Computed values

Formula, Symmetry, System, Functional, Remark, Result, measured
(0001) Mn3Ir surface, #194, 4.0 Å slab, r2SCAN, doubtful, density of states within about 0.2 eV of the Fermi level 1.110 states/eV per atom, -
HfSiO4, #141, -, PBE, -, formation energy -3.10 eV/atom, "formation enthalpy -2050.6 kJ/mol (hafnon (zircon structure), 298 K, drop solution calorimetry)"
Ag3Sn, P-6m2, -, PBEsol, -, density of states within about 0.4 eV of the Fermi level 0.279 states/eV per atom, -
AlBAsSb, #160, "neutral aluminum antisite on the boron site (Al_B), supercell of 28 atoms", r2SCAN, -, mean outward shift of the defect site's first shell of neighbours 0.264 Å; largest shift of a host atom 0.270 Å, -